DFT results

| crystal | space group | system | method | remark | result |
|---|---|---|---|---|---|
| ruthenium aluminide | Pm-3m | neutral vacancy on the Al sublattice (VAl), rich limits from the elemental reference phases or the onset of spontaneous vacancy formation, neglecting secondary compound phases | PBEsol on r²SCAN geometries | not checked against measurements; the vacancy wasn't relaxed in its final electronic state; the vacancy reconstructs | Ru-rich formation energy 2.54 eV; Al-rich formation energy 3.79 eV |
| fluorinated m-HfO2(-111), F areal density 18.3 × 10¹⁴ cm⁻² | - | reaction Hf* + 4 F* + 4 HBr(g) → Hf vacancy + HfBr4(g) + 4 HF(g) at a top Hf atom (originally bonded to already come out onto the surface, 6.3 Å from its site, and has 6 F), restructured surface, 1.31 nm² supercell | HSE06-D3(BJ)//r²SCAN+rVV10 | r2SCAN+rVV10 missed its lab check on which materials etch; the surface has many rebuilt forms, and lower ones may exist; the surface is metastable, as it has a lower form | overall reaction energy, normalized per atom removed 3.05 eV |
| substrate-free HfO2 film 6 cation layers thick, cut parallel to the (010) plane of the monoclinic P21/c crystal | - | H2O uptake: 3 per 26 Å² per face | r²SCAN on r²SCAN+rVV10 geometries | not checked against measurements; some molecules are loosely bound and turn easily; sensitive to the arrangement of H | absolute vacuum-level difference between the two surfaces 0.02 eV |
| a-Si3N4 slab terminated by NH2 (4.3 nm⁻²) and NH (4.3 nm⁻²) | - | Mo(CO)6 adsorbed on a full inhibitor layer of butylamine (bound by BuNH2 → C4H11N*; 1.7 per nm²), simulation cell cross-section 1.16 nm² | ωB97M-V//r²SCAN+rVV10 | not checked against measurements; one patch of a glass that a learned potential made; the slab has a lower form | E_ads of the molecule (negative = bound) -0.66 eV |
| aqueous cleavage of the Al-O bond of [Al(OH)(H2O)4-OH2]²⁺ by water | - | H₂O/H₂O exchange in pure water, 3 explicit waters in addition to the reactants | LC-ωPBE-D3(BJ)/SMD//B3LYP-D4 | this method missed its lab check; the change with temperature is unreliable; continuum solvation is poor at so high a charge; ωB97M-V's barriers on metals are below measured ones | log10 of the Eyring rate constant per bond (s⁻¹) in pure water at 80 °C 8.1; log10 of the Eyring rate constant per bond (s⁻¹) in pure water at 160 °C 8.5 |
| dissociation of adsorbed AlCl2 into AlCl* and Cl* on Al-terminated Al3Ta(110) | - | - | rev-vdW-DF2 | this method missed its lab check; the top lies below the separated reactants or products | ETS − EIS, with the adsorbed reactant as initial state 0.49 eV |
| gaseous HfBr(NMe2)3 | - | name: bromotris(dimethylamido)hafnium | ωB97X-D3(BJ) | - | Hirshfeld atomic charge of Hf 0.63 e; Hirshfeld atomic charge of Br -0.27 e; Hirshfeld group charge per coordinated dimethylamide -0.12 e |
| atomic N adsorbed on a free sheet of graphene | - | coverage of 0.77 nm⁻² | r²SCAN+rVV10 | - | net QTAIM charge of the adsorbate -0.56 e; work function shift upon adsorption 0.40 eV; absolute Hirshfeld spin moment of the adsorbate 0.75 Bohr magnetons |
| WOBr → WBr + O (gas phase) | - | - | ωB97M-V//ωB97X-D3(BJ) | not checked against measurements | BDE at 0 K 7.43 eV |
| amorphous SiO2 with 4.1 OH per 100 Å² of surface | - | reaction Mo(CO)6 → Mo(CO)5* + CO at a full inhibitor layer of benzotriazole (bound by benzotriazole + OH* → C6H4N3* + H2O; 2.1 per nm²), less one molecule per cell,, at a gas pressure of 10 Pa, in a 1.45 nm² simulation cell | transition-state theory on rev-vdW-DF2//r²SCAN+rVV10 | not checked against measurements; one patch of a glass that a learned potential made; the reference layer relaxed to a lower form; the slab has a lower form; with estimated vibrations | Arrhenius Ea of the reaction from the adsorbed state at 250 °C 1.31 eV; decadic logarithm of the rate coefficient in s⁻¹ for reaction out of the adsorbed state at 250 °C 0.3; decadic logarithm of the reverse reaction rate constant, k in s⁻¹, at 250 °C 7.0; activation energy from the local Arrhenius slope for gaseous product desorption at 250 °C 0.16 eV; decadic logarithm of the rate constant for release of the gaseous product from the surface in s⁻¹ at 250 °C 11.9; log10 γ (γ = reaction probability per collision) at 250 °C -12.4 |
| SiO2 on the basal planes of 4H-SiC | - | Si atom (bonded to 1 H at 1.48 Å and 3 C at 1.84 to 1.88 Å; bonded to the added H; 0.9 Å into the 4H-SiC from the interface at the Si face (0001) of 4H-SiC) at interstitial H (charge +1; 0.6 Å into the amorphous SiO2 from the interface at the Si face (0001) of 4H-SiC) in a stack | r²SCAN ΔSCF on HSE06 geometries | atoms' shifts narrowly missed their lab check; one small model of the interface; the frozen core made Si's shifts 12% too large in test molecules | Si 2p BE shift vs. the same atom without the defect 0.47 eV |
| pristine Ru(0001) | - | reaction Ru(EtCp)2 → C14H17Ru* + H* (by C-H scission; Ru(EtCp)2 = bis(ethylcyclopentadienyl)ruthenium) at a full inhibitor layer of (dimethylamino)trimethylsilane (bound by SiMe3(NMe2) → SiC5H14N* + ½ H2; 1.9 per nm²), less one molecule per cell,, at a gas pressure of 10 Pa, in a 1.57 nm² simulation cell | transition-state theory on optB88-vdW//r²SCAN+rVV10 | not checked against measurements; an unconfirmed saddle; assumes that the H is carried off; with estimated vibrations | log10 of the net turnover frequency in s⁻¹ at 150 °C, neglecting competing reactions 4.2; log10 of the net turnover frequency in s⁻¹ at 250 °C, neglecting competing reactions 4.1; log10 of the net turnover frequency in s⁻¹ at 350 °C, neglecting competing reactions 4.1 |
| pristine W(110) | - | reaction HfCpCl3 → C5H4Cl3Hf* + H* (by C-H scission; HfCpCl3 = trichloro(cyclopentadienyl)hafnium) at a full inhibitor layer of aniline (bound by aniline → C6H6N* + ½ H2; 2.0 per nm²), at a gas pressure of 10 Pa, in a 1.48 nm² simulation cell | transition-state theory on rev-vdW-DF2//r²SCAN+rVV10 | not checked against measurements; assumes that the H is carried off; with estimated vibrations | log10 of the net turnover frequency in s⁻¹ at 150 °C, neglecting competing reactions 2.2; log10 of the net turnover frequency in s⁻¹ at 250 °C, neglecting competing reactions 1.4; log10 of the net turnover frequency in s⁻¹ at 350 °C, neglecting competing reactions 1.0 |
| orthorhombic nickel monosilicide | Pnma | - | r2SCAN | not checked against measurements | electron-phonon coupling parameter 0.228; a-axis transport EPC constant 0.284; transport electron-phonon coupling constant λtr along b 0.285; transport electron-phonon coupling strength λtr for current along c 0.223; ω_log 24.1 meV |
| dissociation of adsorbed Nb(CH3O)3 into adsorbed Nb(CH3O)2 and CH3O on the Si-terminated NbSi2(10-12) surface | - | - | harmonic transition-state theory on r²SCAN+rVV10//rev-vdW-DF2 | the same calculation in rev-vdW-DF2 missed its lab check on barriers; the surface itself rearranges | 200 °C forward rate constant, log10(k/s⁻¹) 12.9; 300 °C forward rate constant, log10(k/s⁻¹) 12.9; 400 °C forward rate constant, log10(k/s⁻¹) 13.0; common logarithm of the rate constant of the back reaction in s⁻¹ per site, at 300 °C and unit coverages 7.7 |
| HF adsorbed on bare Si(100), with buckled dimers (p(2×2)) | - | coverage 0.85 per nm², reacted: split into F (on Si) and H (on Si), 1 F-H bond opened | RPBE-D3//r²SCAN+rVV10 | the same calculation in r2SCAN+rVV10 missed its lab check; other products may be lower | reactive chemisorption energy, gas-phase reference (negative = exothermic) -2.59 eV |
| IGZO | P2/m | N dopant on an O site paired with a Zn-on-Ga antisite defect (NO–ZnGa), Ga and Zn ordered in rows, charge +3, spin 1/2, on the O site with 1 Ga and 3 In at a mean 2.15 Å, about C1 symmetry, nucleus: In with 6 O at 2.12 to 2.32 Å, 3.07 Å from the atom with the most spin | HSE06 | the isotropic part lacks core polarization | isotropic hyperfine coupling constant a_iso for ¹¹⁵In 45.1 MHz; anisotropic ¹¹⁵In hyperfine interaction constant b (A∥ = a + 2b) 2.27 MHz |
| Mg on Si's site in free-standing monolayer MoSi2N4 | - | - | HSE06 | such sites, shapes and spins missed their lab check | M_tot (spin only, q = 0) 0.0 Bohr magnetons; nearest-neighbour Mg–N distance in charge state 0 1.94 angstrom; Bader net charge on magnesium in charge state 0 1.71 e; M_tot (spin only, q = -1) 1 Bohr magnetons; nearest-neighbour Mg–N distance in charge state -1 1.93 angstrom; Bader net charge on magnesium in charge state -1 1.69 e |
| the gas-phase dissociation TaF2(OH)⁻ → TaF(OH)⁻ + F | - | - | ωB97M-V//ωB97X-D3(BJ) | not checked against measurements; a ground state's spin is unsure | ΔE of dissociation at 0 K 6.06 eV |
| S in place of one Ni atom in the top plane of the ferromagnetic Ni(100) surface | - | S moves off-site on relaxation | rev-vdW-DF2 | - | z(S) − z(top atoms of clean surface) 1.26 angstrom; off-center displacement of S 2.19 angstrom; shortest d(S–Ni) 2.13 angstrom; Bader charge of the sulfur atom -0.43 e; change in the slab's magnetic moment -1.4 μB; largest shift in a host atom's position 0.09 angstrom |
| Zn-W co-doped wurtzite GaN with 12.5% Zn and 4.17% W on the cation sites | - | fully relaxed Ga40Zn6W2N48 supercell, one special quasi-random structure | r²SCAN+rVV10 | - | cell volume normalised by the number of cation sites 23.05 Å3; c/a ratio 1.623; average internal parameter u 0.3780 |
| substitutional Ta on Ti sites at the (011) twin boundary in C54 TiSi2 | - | 0.88 solute atoms nm⁻², cell setting with a shortest and c longest | RPBE | not checked against measurements; the solute's site lies off the boundary plane | E_seg (best site, relative to the matching site in bulk TiSi2, negative if bound) 0.06 eV |
| bare TiN(100) slab | - | (cyclopentadienyl)indium adsorbed, simulation cell cross-section 1.16 nm² | transition-state theory on r²SCAN+rVV10 | not checked against measurements; its electronic state is in doubt | Arrhenius activation energy Ea,des for desorption of the intact molecule, T = 250 °C 0.67 eV; log10(ν_des / s⁻¹) for desorption of the intact molecule at 250 °C 16.0; log10[k_des,mol (s⁻¹)] at 150 °C 8.0; log10[k_des,mol (s⁻¹)] at 250 °C 9.5; log10[k_des,mol (s⁻¹)] at 350 °C 10.5; log10[k_des,mol (s⁻¹)] at 450 °C 11.3 |
| alumina | R-3c | α-Al2O3 structure type, shear plane (0001), shear direction [-1100], other σij = 0 | r2SCAN | past the first instability in r2SCAN | minimum Al–O distance at maximum stress among atoms that are neighbors in the unstrained crystal 1.78 angstrom; max. Al-O interatomic distance at max. stress (zero-strain neighbor list) 2.38 angstrom |